DFT results

Calculations on orthorhombic LaPtCuIn$_{5}$ (Imm2) with DFT-r2SCAN yield an absorption of a small sphere in water (400 to 700 nm) of 12 μm²/μm³ and an absorption of a small sphere in water (700 to 1350 nm) of 3.4 μm²/μm³.

With DFT-r2SCAN, we obtain for monoclinic Zr$_{2}$Pt$_{4}$Zn$_{3}$ (C2/m) a volume of 16.0 Å³ per atom.

Calculations on orthorhombic Sc$_{6}$PdC$_{4}$ (Cmcm) with DFT-r2SCAN yield an interband ε2 (0.5 eV) of 6.4, an interband ε2 (0.75 eV) of 16, an interband ε2 (1 eV) of 19, an interband ε2 (1.25 eV) of 18, an interband ε2 (1.5 eV) of 16 and an interband ε2 (2 eV) of 18.

Calculations on monoclinic FeCoNi$_{4}$ (P2$_{1}$/m) with DFT-r2SCAN yield a volume of 10.8 Å³ per atom.

With DFT-r2SCAN, we obtain for Sc6InAl5 (Immm) an interband ε2 (0.5 eV) of 12, an interband ε2 (0.75 eV) of 15, an interband ε2 (1 eV) of 19, an interband ε2 (1.25 eV) of 26, an interband ε2 (1.5 eV) of 40 and an interband ε2 (2 eV) of 28.

With r2SCAN+U, we obtain for tetragonal Ba$_{2}$ZrMoO$_{6}$ (I4/mmm) a distance to the next valence band of its spin of 0.00 eV.

Calculations on tetragonal Rb$_{4}$Mg$_{3}$F$_{10}$ (I4/mmm) with DFT-r2SCAN yield a mean Bader charge (Rb) of 0.89 e, a mean Bader charge (Mg) of 1.80 e and a mean Bader charge (F) of -0.90 e.

Calculations on tetragonal Rb$_{2}$CaCdAs$_{2}$ (P$\bar{4}$m2) with r2SCAN+rVV10 shifted to the HSE06 gap yield a refractive index at long wavelengths of 2.67, an electronic permittivity of 7.12, a refractive index at 589 nm of 3.08, a birefringence at long wavelengths of 0.098, a birefringence at 589 nm of 0.083 and an onset of direct absorption at 1 per μm of 1.41 eV.

Calculations on AgHg2GaSe4 (I-42m) with r2SCAN+rVV10 yield a wavelength (dip in reflectance) of 430 nm and a reflectance (dip in reflectance) of 26 %.

Calculations on tetragonal V$_{2}$WRh$_{9}$ (P4/mmm) with DFT-r2SCAN yield an electrons per atom (filled shells, V 3d) of 3.7, a band centre from the Fermi level (filled shells, V 3d) of -2.51 eV, an electrons per atom (filled shells, W 5d) of 4.7, a band centre from the Fermi level (filled shells, W 5d) of -3.80 eV, an electrons per atom (filled shells, Rh 4d) of 8.2 and a band centre from the Fermi level (filled shells, Rh 4d) of -3.32 eV.

With DFT-r2SCAN, we obtain for RbK2NaH4 (Cmcm) an electron effective mass of 0.74 electron masses.

With DFT-r2SCAN, we obtain for LaPdAu (P-62m) a bulk modulus of 92 GPa.

Calculations on rhombohedral CaMn(BO$_{3}$)$_{2}$ (R$\bar{3}$) with r2SCAN+U yield an energy above hull of 11 meV/atom and a density of 3.51 g/cm³.

Calculations on YRhGe (Pnma) with DFT-r2SCAN yield a mean Bader charge (Y) of 1.68 e, a mean Bader charge (Rh) of -1.10 e and a mean Bader charge (Ge) of -0.59 e.

With DFT-r2SCAN, we obtain for Ca2Pt2Ga (C2/c) a shear modulus of 37.4 GPa, a Young's modulus of 97.7 GPa, a Poisson ratio of 0.31, a density of 8.50 g/cm³, a hydrostatic bulk modulus of 82.4 GPa and a universal anisotropy index of 0.37.

With DFT-r2SCAN, we obtain for tetragonal TaNb$_{2}$In (P4/mmm) a mean Bader basin volume (Ta) of 18.4 Å³, a mean Bader basin volume (Nb) of 17.6 Å³ and a mean Bader basin volume (In) of 21.6 Å³.